First-principles data

r2SCAN molecular dynamics gives the recoil ejection of Ta from the surface of clean Ta(100) (primary knock-on atom: outermost Ta with 9 Ta–Ta bonds to the surface, 9.841 eV along the outward normal, 0.87 nm² simulation cell, 0 K, one trajectory) an atomic-sphere magnetic moment of the Ta at t = 16.53 fs of 0.00 μ_B, an atomic-sphere magnetic moment of the Ta at t = 35.06 fs of 1.48 μ_B, an atomic-sphere magnetic moment of the Ta at t = 52.64 fs of 1.88 μ_B, an atomic-sphere magnetic moment of the Ta at t = 77.42 fs of 2.08 μ_B, an atomic-sphere magnetic moment of the Ta at t = 107.81 fs of 2.20 μ_B and an atomic-sphere magnetic moment of the Ta at t = 143.53 fs of 2.24 μ_B.